Simulation summary

[RPBE at r2SCAN's lattice] bixbyite In2O3 (space group Ia-3), Ga on In's site next to interstitial O, charge +2, C1 symmetry: mean distance from O to 2 O neighbours (for the defect's O) = 1.465 Å
[r²SCAN] monoclinic ZrO2 (space group P21/c), interstitial O next to interstitial O, charge +2, C1 symmetry: mean distance from O to 2 O neighbours (for the defect's O with the shorter distance to its nearest O) = 1.472 Å, bond length O-O (the 2nd shortest at the defect) = 1.483 Å, net spin moment = 0 μB
[HSE06 at r2SCAN's lattice] InGaZnO4 (space group P2/m), Al on Ga's site next to interstitial O, Ga and Zn ordered in rows, charge +2, C1 symmetry: mean distance from O to 2 O neighbours (for the defect's O) = 1.421 Å, mean distance from Al to 3 O neighbours (for the defect's Al) = 1.788 Å